## strontium mercury oxide Sr₂HgO₃ in R-3m
DFT-r2SCAN results
lowest Γ-point phonon frequency excluding acoustic modes (imaginary reported as negative): 74.92 cm^-1
isotropic average of the lattice thermal conductivity tensor at 300 K: 6.071 W m-1 K-1
in-plane (⊥ c) lattice thermal conductivity at 300 K: 5.410 W m-1 K-1
phonon thermal conductivity along the c-axis at 300 K: 7.392 W m-1 K-1
mean κ_lat of the monoisotopic crystal at T = 300 K: 6.111 W m-1 K-1

## CaRhSi in P4/nmm
DFT-PBEsol results
lowest Γ-point phonon frequency excluding acoustic modes (imaginary reported as negative): 163.2 cm^-1
basal-plane ρ_e-ph at 300 K: 18.00 uOhm cm
c-axis ρ_e-ph at 300 K: 18.11 uOhm cm
EPC constant λ: 0.236
electronic mean free path ℓ at 300 K: 9.774 nm

## AlAs₃GaIn₂P in Cm, +1% biaxial strain in the (001) plane
MACE-MPA-0+D3(BJ) (machine-learned potential) results
lowest Γ-point phonon frequency excluding acoustic modes (imaginary reported as negative): 53.04 cm^-1

## AsGeHgP in I2₁2₁2₁
PET-OMAD-S (machine-learned potential) results
lowest Γ-point phonon frequency excluding acoustic modes (imaginary reported as negative): 25.72 cm^-1
isotropic average of the lattice thermal conductivity tensor at 300 K: 1.998 W m-1 K-1
mean κ_lat of the monoisotopic crystal at T = 300 K: 2.010 W m-1 K-1

## PRuSe in P2₁/c, +0.75% biaxial strain in the (001) plane
DFT-r2SCAN results
lowest Γ-point phonon frequency excluding acoustic modes (imaginary reported as negative): 136.7 cm^-1

## MgPt₂Al intermetallic in I4/mmm, on the lattice of MgPt2In
MACE-MPA-0 (machine-learned potential) results
lowest Γ-point phonon frequency excluding acoustic modes (imaginary reported as negative): 35.75 cm^-1

## chalcopyrite magnesium germanium phosphide, +2.25% shear strain between [100] and [001]
DFT-HSE06 results
lowest Γ-point phonon frequency excluding acoustic modes (imaginary reported as negative): 115.0 cm^-1

## lithium lanthanum sulfide LiLaS₂ in P-3m1
SevenNet-0 (machine-learned potential) results
lowest Γ-point phonon frequency excluding acoustic modes (imaginary reported as negative): -139.0 cm^-1

## magnesium potassium zinc fluoride MgK₂ZnF₆ in Fm-3m
SevenNet-l3i5 (machine-learned potential) results
lowest Γ-point phonon frequency excluding acoustic modes (imaginary reported as negative): 68.82 cm^-1

## Rb2SeBr4 in I4/mmm, +1% biaxial strain in the (110) plane
DFT-PBEsol results
lowest Γ-point phonon frequency excluding acoustic modes (imaginary reported as negative): 26.34 cm^-1
average ε_∞: 3.418
isotropically averaged refractive index n(λ → ∞): 1.849

## CaCuAl₆ intermetallic in P4/mmm
MACE-MPA-0 (machine-learned potential) results
lowest Γ-point phonon frequency excluding acoustic modes (imaginary reported as negative): 103.9 cm^-1

## Rh2PdZn3 in P4/mmm, +1% biaxial strain in the (100) plane, other dimensions held
DFT-r2SCAN results
lowest Γ-point phonon frequency excluding acoustic modes (imaginary reported as negative): 99.78 cm^-1